DFT results

With PET-OMat-S (machine-learned potential), we obtain for Co4PdNi (space group P-6m2, hexagonal) a bulk modulus of 177 GPa. Calculations on the (100) surface of Zn3SSeTe (space group Imm2) (8.1 Å film) with HSE06@PBE yield a calculated VBM–CBM gap of 2.43 eV. With r²SCAN, we obtain for SnGePbSi5 (space group Cm) (remark: doubtful: the cell and its end members may not have kept one structure) a mixing enthalpy with respect to P-42m SnGeSi6 and P-42m SnGePb6 of 105.4 meV per atom. With r²SCAN, we obtain for Ag2Si4Bi5As (space group P1, triclinic) a mean atomic volume of 29.7 Å³ per atom.